Calculated properties

gaseous CF3CH=CHCF3, name: (E)-1,1,1,4,4,4-hexafluoro-2-butene / binary-encounter-Bethe (BEB) theory on G0W0 levels//ωB97X-D3(BJ) (remark: not checked against measurements) / total electron ionization cross section at 200 eV 12.3 Å² / total electron ionization cross section at 500 eV 8.11 Å² / total electron ionization cross section at 1000 eV 5.16 Å²